With r²SCAN+U, scaled to measurement, we obtain for SrCa3O4 (Pm-3m) a Mn²⁺ luminescence energy from r2SCAN+U of 2.04 eV.
With HSE, we obtain for BeCdP4Si2 (I-4) a computed minimum direct energy gap of 2.06 eV, a computed band gap with SOC of 2.01 eV, a density ρ of 3.32 g/cc and a formation energy with respect to competing phases of 51 meV atom⁻¹.
With G0W0 from r²SCAN, we obtain for MgS3Zn2 (Cmc2_1) (start: r²SCAN) a lowest direct Eg^QP (G0W0 from r2SCAN) of 4.34 eV and a ΔEg (direct minus fundamental, G0W0 from r²SCAN) of 0.00 eV.
Calculations on Heusler GdInPd2 with PBEsol, harmonic yield a lowest Γ-point optical phonon frequency (PBEsol, negative if imaginary) of 73 cm-1, a PBEsol maximum zone-center phonon frequency without the nonanalytic term of 139 cm-1, a PBEsol frequency of the softest cell-doubling mode (negative values denote imaginary modes) of 34 cm-1, a largest imaginary phonon frequency from PBEsol (shown as negative, 0 if none) of -10 cm-1 and a maximum lattice vibrational frequency at the PBEsol level of 153 cm-1.
With r²SCAN+rVV10, we obtain for ScPS4 (scandium thiophosphate) (P-1) an ε_STH − ε_VBM of 0.75 eV and a self-trapping energy EST of a hole of 0.08 eV.
With r²SCAN, we obtain for N3TlY4 (P6_3/mmc) a magnetization M of 0.00 Bohr magnetons per atom.
Calculations on Sc2InN (P63/mmc) with HSE yield a magnetization M of 0.00 Bohr magnetons per atom.
With r²SCAN, we obtain for Hf3ZrN2 (C2/m) (face: (1 0 0), rich: N) a γ_(100) (most stable termination, N-rich limit) of 2.31 J/m².
Calculations on ordered Sn0.5Ge0.5O2 (Cmmm) with r²SCAN yield an ε_STH − ε_VBM of 1.43 eV and a self-trapping energy EST of a hole of 0.302 eV.
With r²SCAN, we obtain for a (010)-oriented hollandite-type AlKO8Ti3 surface (Cm) an E_surf of 1.46 J/m².
With r²SCAN+U, we obtain for Ca16MnO48V15 (P-1) a G-modulus of 106 GPa and an elastic modulus of 269 GPa.
With r²SCAN+rVV10, we obtain for a (021)-oriented GaS3Y surface (Cmcm) an E_surf of 0.57 J/m².
With r²SCAN+rVV10, we obtain for sulvanite-type copper tantalum telluride an E_f of -0.29 eV per atom.
With r²SCAN+rVV10, we obtain for Hf6NSc (C2/c) a density ρ of 11.76 g/cc, a formation energy with respect to competing phases of 38 meV atom⁻¹, a cohesive energy per atom of 6.67 eV per atom and a density of states at the Fermi level of 0.69 per eV per atom.
Calculations on Ca4O19Ta6 (I23) with r²SCAN yield a computed minimum direct energy gap of 3.30 eV.
Calculations on the (010) surface of YRhZn2 (Cmcm) with r²SCAN yield an E_vac − EF of 3.13 eV.
Calculations on C3Hf8N4 (C2/m) with r²SCAN yield an E_f of -1.50 eV per atom.
Calculations on O8P2PbV (P2_12_12_1) with r²SCAN+U yield a density ρ of 4.86 g/cc and a formation energy with respect to competing phases of 7 meV atom⁻¹.
With r²SCAN, we obtain for a (10-17)-oriented C2ScZr surface (R-3m) an E_surf of 1.82 J/m².
With DD-RSH-CAM, as a correction to r²SCAN, we obtain for a (110)-oriented GaO6Y3 surface (Cmc2_1) a DD-RSH-CAM ionization potential of 7.11 eV and an EA (DD-RSH-CAM) of 0.30 eV.
With r²SCAN, we obtain for GaIrO4 (Cmmm) a magnetization M of 0.00 Bohr magnetons per atom.
With r²SCAN, we obtain for Hf3O8Sn (P2) a Wulff shape flatness of 1.101, an area fraction of the dominant facet family in the Wulff shape of 30 % and a sphericity of the Wulff shape of 0.93.
With r²SCAN, we obtain for O7Tb2Zr2 (Fd-3m) an E_f of -3.80 eV per atom.
With HSE, we obtain for Ge2MnO6Zn (R3) a largest local moment of 4.17 μB, a saturation magnetization of 0.00 T and an E(lowest non-FM order) − E(FM) of -2 meV per magnetic atom.
With HSE06+D3, we obtain for Cu2S2SiTe2Zn (C2) an E_f of -0.43 eV per atom.
Calculations on the (110) surface of Cu8Sn (I4/mmm) with the study of adsorption in BEEF-vdW (on RPBE's structures) yield a BEEF-vdW ensemble uncertainty in the H adsorption energy of 0.11 eV.
With r²SCAN, we obtain for InSb3Se6 (P2_1/m) a r2SCAN high-frequency relative permittivity of 12.67.
With r²SCANh, we obtain for ordered Hf0.125Ti0.875O2 (Immm) an E_f of -3.40 eV per atom.
Calculations on In2Mg3S6 (R3) with r²SCAN yield a magnetization M of 0.00 Bohr magnetons per atom.
With r²SCAN, we obtain for HgWO4 (C2/c) an elongation of the crystal's equilibrium form of 1.818, a Wulff shape flatness of 1.01, an area fraction of the dominant facet family in the Wulff shape of 47 %, an average surface energy of the equilibrium crystal shape of 0.46 J/m², a formation energy of a 5 nm nanoparticle of -1.650 eV per atom and a sphericity of the Wulff shape of 0.86.
With the study of a defect (r²SCAN+rVV10, against HSE06's band edges), we obtain for the O interstitial in ordered Hg0.75Cd0.25Te (P-43m) a ΔEf of the defect at midgap under optimal growth conditions for its formation of 1.49 eV and a midgap interstitial formation energy E_form relative to the elemental phase of -0.32 eV.
With r²SCAN, we obtain for a (10-10)-oriented 6H-Ba3CoIr2O9 surface an energy of hydrogen adsorption with the regularized-restored SCAN (r²SCAN) functional of -1.219 eV, a CO adsorption energy (r2SCAN) of -1.00 eV and a ΔE(H*) − ΔE(CO*) computed with r2SCAN of -0.22 eV.